Simulation summary

| Compound | Space group | System | Method | Result |
|---|---|---|---|---|
| triclinic SbI3F8 | P-1 | - | PBE+D3(BJ) | formation energy from the elements -1.7 eV per atom |
| FeNiB2 | - | (010) film, about 7 Å thick (on the ordered crystal's own axes), with Co for the outermost Fe | GGA-PBE | magnetic moment per atom 0.2 μB/atom |
| trigonal WMo3N4 | P-3m1 | V(N)^{0} defect (next to 3 Mo and 3 W), supercell size: 32 atoms | GGA-PBE | mean radial displacement of the defect's first coordination shell (positive outward) -0.015 angstrom; largest host-atom relaxation distance 0.069 angstrom |
| GaN | - | slab cut parallel to the (10-10) plane, around 8 angstroms thick, outermost gallium swapped out for indium | GGA-PBE | conduction band minimum below the vacuum level 4.4 eV |
| monoclinic Zr2Nb3Si2N3 | Cm | - | GGA-PBEsol | D_calc 6.873 g/cm³; average nearest-neighbour interatomic distance 2.233 angstrom; a-axis lattice constant 10.17 angstrom; lattice constant b 3.163 angstrom; unit-cell parameter c 9.702 angstrom; cell angle beta (conventional cell) 120.0 ° |
| rhombohedral InScZnO4 | R3m | V(Zn)^{0} defect, supercell size: 28 atoms | HSE06 | theoretical energy gap between occupied and unoccupied states 1.714 eV; largest single-site spin moment (m_max) 0.557 μ_B |
| TiSi2 | - | slab cut parallel to the (001) plane, around 7 angstroms thick, outermost silicon swapped out for tungsten | GGA-PBE | theoretical E_gap 0.0 eV |
| rhombohedral ZrTaC2(11-20) slab | R-3m | 6.4-Å-thick slab | GGA-PBEsol | average nearest-neighbour interatomic distance 2.118 angstrom; height difference between the highest and lowest nuclei in the film 4.740 angstrom; min. internuclear distance 2.044 angstrom |